Computed values

formula  symmetry  system  theory  remark  result  experiment
cobalt  Fm-3m  -  PBEsol  -  bulk modulus K 243 GPa  bulk modulus = 187 GPa (fcc)
Co8Nb3Ti  P-4m2  -  PET-OMat-S (machine-learned potential)  -  lowest zone-centre optic mode frequency (negative when imaginary) 24.25 cm-1  -
ReSbBr  P-6m2  -  HSEsol  -  calculated electronic band gap 0.00 eV  -
ZrS2  -  sheet, +0.75% uniaxial strain along a shortest lattice vector  WC  without LO-TO splitting  highest Γ-point phonon frequency 342 cm-1  -
Ti3NbO8  P2/m  (010)-plane biaxial strain: +2%, cell clamped out of plane  r2SCAN  -  ⟨dNN⟩ 1.987 angstrom; minimum distance from O to its nearest neighbors 1.948 angstrom; first-shell O bond distance (max.) 2.072 angstrom  -
GeZrO3  Amm2  -  r2SCAN  -  directional harmonic mean hole mass ⟨1/mh*⟩⁻¹ 0.845 m_e  -
HgMgSeTe  R3m  -  PBE  without LO-TO splitting  highest Γ-point phonon frequency 232 cm-1  -
GaIn4PSb4  Cm  -  MACE-MPA-0 (machine-learned potential)  without LO-TO splitting  highest Γ-point phonon frequency 309 cm-1  -